Relaxed structures from a DFT study of these cases:
- a 2-atom Zn cluster on bare β-Mo2N(001)
- a single Zn adatom on bare β-Mo2N(001)
- a 3-atom Zn cluster on bare β-Mo2N(001)
- a 4-atom Zn cluster on bare β-Mo2N(001)
- a 5-atom Zn cluster on bare β-Mo2N(001)
- a 6-atom Zn cluster on bare β-Mo2N(001)

They can include metastable forms and reference structures, such as a clean host or a free molecule. Learned potentials proposed many of the starting structures, and made any amorphous part.

A slab (Mo64N32Zn6), relaxed in RPBE with the first 48 atoms held:
102
Lattice="12.0144 0 0 0 12.0144 0 0 0 24.9" pbc="T T F"
Mo 3.004 0 2
Mo 9.011 0 2
Mo 0 3.004 2
Mo 6.007 3.004 2
Mo 3.004 6.007 2
Mo 9.011 6.007 2
Mo 0 9.011 2
Mo 6.007 9.011 2
N 4.505 1.502 2.11
N 10.513 1.502 2.11
N 1.502 4.505 2.11
N 7.509 4.505 2.11
N 4.505 7.509 2.11
N 10.513 7.509 2.11
N 1.502 10.513 2.11
N 7.509 10.513 2.11
Mo 0 0 2.221
Mo 6.007 0 2.221
Mo 3.004 3.004 2.221
Mo 9.011 3.004 2.221
Mo 0 6.007 2.221
Mo 6.007 6.007 2.221
Mo 3.004 9.011 2.221
Mo 9.011 9.011 2.221
Mo 1.502 1.502 3.975
Mo 7.509 1.502 3.975
Mo 4.505 4.505 3.975
Mo 10.513 4.505 3.975
Mo 1.502 7.509 3.975
Mo 7.509 7.509 3.975
Mo 4.505 10.513 3.975
Mo 10.513 10.513 3.975
N 3.004 0 4.085
N 9.011 0 4.085
N 0 3.004 4.085
N 6.007 3.004 4.085
N 3.004 6.007 4.085
N 9.011 6.007 4.085
N 0 9.011 4.085
N 6.007 9.011 4.085
Mo 4.505 1.502 4.196
Mo 10.513 1.502 4.196
Mo 1.502 4.505 4.196
Mo 7.509 4.505 4.196
Mo 4.505 7.509 4.196
Mo 10.513 7.509 4.196
Mo 1.502 10.513 4.196
Mo 7.509 10.513 4.196
Mo 0.013 5.992 6.02
Mo 8.996 9.025 6.03
N 1.506 1.495 6.127
N 7.512 1.51 6.13
N 4.508 4.51 6.145
N 10.514 4.496 6.113
N 1.512 7.505 6.109
N 7.5 7.506 6.106
N 4.498 10.51 6.129
N 10.512 10.52 6.114
Mo 6.008 12.012 6.246
Mo 3.03 3.001 6.251
Mo 9.027 3.029 6.278
Mo 12.013 2.992 6.34
Mo 6.019 6.008 6.268
Mo 8.974 5.972 6.332
Mo 2.989 8.997 6.269
Mo 0.037 9.054 6.319
Mo 12.005 11.993 6.274
Mo 3.017 0.015 6.359
Mo 9.012 0.009 6.352
Mo 6.005 2.994 6.358
Mo 3.029 6.037 6.355
Mo 6.012 9.015 6.352
Mo 10.523 7.507 7.973
Mo 1.497 1.527 8.129
Mo 4.512 1.494 8.076
Mo 7.493 1.478 8.134
Mo 10.514 1.504 8.066
Mo 1.489 4.51 8.083
Mo 7.546 4.531 8.135
N 0.015 5.992 8.054
Mo 4.457 7.464 8.139
N 9.002 9.034 8.068
Mo 1.464 10.497 8.127
Mo 4.548 10.537 8.131
Mo 7.518 10.497 8.079
Mo 4.462 4.524 8.183
Mo 10.444 4.471 8.177
Mo 7.504 7.457 8.172
Mo 1.532 7.617 8.181
Mo 10.581 10.534 8.178
N 6 5.985 8.427
N 3.062 9.092 8.441
N 6.011 0.014 8.494
N 0.012 0.062 8.479
N 3.026 2.94 8.457
N 8.992 2.937 8.483
Zn 2.851 5.997 9.931
Zn 9.19 6.168 9.964
Zn 11.849 8.847 9.974
Zn 0.052 5.91 10.312
Zn 9.018 9.006 10.317
Zn 10.548 7.48 11.937
